Calculated properties

r2SCAN gives the (010) surface of BiAsO4 (bismuth arsenate) [#14] a γ_surf of 0.51 J/m².

r2SCAN predicts that the (201) surface of LuPtSi [#62] has a γ_surf of 1.64 J/m².

r2SCAN predicts that the (110) surface of OsAl3 [P42/mnm] (remark: may be polar) has a γ_surf of 2.02 J/m².

r²SCAN+rVV10 gives the (110) surface of Br2CuRb [#63] a γ_surf of 0.26 J/m².

r2SCAN predicts that the (111) surface of MgPt2 [#227] has a γ_surf of 1.34 J/m².

r2SCAN predicts that the (110) surface of CoFe5 [#65] has a γ_surf of 2.67 J/m².

r2SCAN predicts that the (101) surface of MgRu6Zr5 [#71] has a γ_surf of 2.42 J/m².

r2SCAN predicts that the (100) surface of AuFHgSe [#11] (remark: perhaps lowered by a distortion) has a γ_surf of 0.19 J/m².

r²SCAN+rVV10 predicts that the (01-15) surface of Nb2O8Sr3 [#148] has a γ_surf of 0.79 J/m².

r2SCAN gives the (100) surface of BiGe2La4 [#122] a γ_surf of 0.85 J/m².

r2SCAN predicts that the (201) surface of AgSSb [#62] has a γ_surf of 0.31 J/m².

PBEsol gives the (110) surface of In4NiSr [#63] (nonmagnetic calculation) a γ_surf of 0.88 J/m².